Computed values

Formula; Symmetry; Method; Remark; Result; experiment
CsHB2P2O9; P21/c; r²SCAN; -; computed VBM–CBM gap 6.76 eV; -
HfZr4Ru; C2/m; r²SCAN; -; cell volume per atom 20.9 A^3/atom; -
GaCrS3; Pnma; r²SCAN; -; "G-modulus 25.3 GPa; modulus of elasticity in tension 63.5 GPa; ν 0.26; volumetric mass density 3.47 g/cm^3; modulus of hydrostatic compression 42.0 GPa; universal anisotropic index 1.3"; -
Fr₈Au₅S; I-4, no. 82; r²SCAN; -; "minimum francium–sulfur bond distance d_min 3.50 Å; minimum francium–gold bond distance d_min 3.64 Å"; -
MgAu₂; Cmcm, no. 63; r²SCAN; -; cell volume per atom 17.5 A^3/atom; -
TlNpI₆; C2/m, no. 12; r²SCAN+rVV10; -; conduction-band effective mass 3.80 m₀; -
MnFe3B4; Pmm2; r²SCAN; -; "C11 510 GPa; C12 159 GPa; C13 123 GPa; C22 390 GPa; C23 125 GPa; C33 470 GPa"; -
BaTb₂ZnO₅; Pnma, no. 62; r²SCAN; 4f levels left out; computed VBM–CBM gap 3.60 eV; -
Ba₄As₂I; R-3m, no. 166; r²SCAN+rVV10; -; heat of formation -1.46 eV atom⁻¹; -
Ca₈CuIn₂; C2/m, no. 12; r²SCAN; -; C46 4.5 GPa; -
TiNbVSn; F-43m, no. 216; r²SCAN; -; "average Bader volume per Ti atom 11.8 Å³; average Bader volume per Nb atom 20.0 Å³; average Bader volume per V atom 13.6 Å³; average Bader volume per Sn atom 23.8 Å³"; -
BaCuMg₂S₄; Cmcm, no. 63; r²SCAN; -; "Ba 5p orbital occupancy per atom 6.0; centroid of the occupied Ba 5p PDOS (EF = 0) -12.21 eV; Cu 3d orbital occupancy per atom 9.6; centroid of the occupied Cu 3d PDOS (EF = 0) -2.43 eV; S 3p orbital occupancy per atom 5.3; centroid of the occupied S 3p PDOS (EF = 0) -2.28 eV"; -
FrLiMnS₂; I-4m2, no. 119; r²SCAN+rVV10; -; "electric field gradient Vzz at Mn 3.16 ×10²¹ V/m²; electric field gradient asymmetry η at the manganese nucleus 0.00; magnitude of the Mn quadrupole coupling constant 25.2 MHz; highest zero-field quadrupole resonance frequency of the Mn nuclei 7.57 MHz; electric field gradient Vzz at S 3.46 ×10²¹ V/m²; electric field gradient asymmetry η at the sulfur nucleus 0.55"; -
BaIrGe₂; Cmcm, no. 63; r²SCAN; -; "volume-normalized absorption cross section of a small nanosphere in water (400–700 nm) 22 μm²/μm³; volume-normalized absorption cross section of a small nanosphere in water (700–1350 nm) 7.2 μm²/μm³"; -
MoPd₆Al; P4/mmm, no. 123; r²SCAN; -; "minimum molybdenum–palladium bond distance d_min 2.75 Å; minimum palladium–aluminum bond distance d_min 2.75 Å; shortest Pd–Pd bond length 2.75 Å"; -
KNpPuCl₆; P-31c, no. 163; r²SCAN+rVV10; -; computed VBM–CBM gap 0.39 eV; -
Na₆FeBr₂Cl₆; Fm-3m, no. 225; HSE; -; computed VBM–CBM gap 3.96 eV; -
BaCr2O7; C2/c; r²SCAN; -; "hole effective mass at 9° from [10−1] 18 m₀; mh* (21° from c*) 29 m₀; hole effective mass along b 30 m₀"; -
Ti₂Ni; I4/mcm, no. 140; r²SCAN; -; heat of formation -0.27 eV atom⁻¹; Ti2Ni (Fd-3m): formation enthalpy -80.4 kJ/mol (298 K)
Ni₂SiP; Pmmn, no. 59; r²SCAN; -; "minimum nickel–phosphorus bond distance d_min 2.28 Å; minimum nickel–silicon bond distance d_min 2.36 Å"; -
MoNi₄Cu₂; Cmmm, no. 65; r²SCAN; -; "average Bader volume per Mo atom 13.0 Å³; average Bader volume per Ni atom 11.3 Å³; average Bader volume per Cu atom 11.2 Å³"; -
Y₂MgSn₂; Immm, no. 71; r²SCAN; -; "electric field gradient Vzz at Sn 18.7 ×10²¹ V/m²; electric field gradient asymmetry η at the tin nucleus 0.30"; -
Ti₃Ta₃N; Fd-3m, no. 227; r²SCAN; -; density of electronic states at εF 0.95 per eV per atom; -
Rb₂Rh₃Se₄; Fmmm, no. 69; r²SCAN+rVV10; -; cell volume per atom 25.2 A^3/atom; -